1. monazite-type TbPO4: PET-OMat corrected by r2SCAN difference between the largest and the smallest expansion along the cell's axes, from 300 K to 1200 K, in dynamics under a potential corrected by DFT 2.5 10⁻⁶/K, size of the mean linear thermal expansion from 300 to 1200 K 11.11 10⁻⁶/K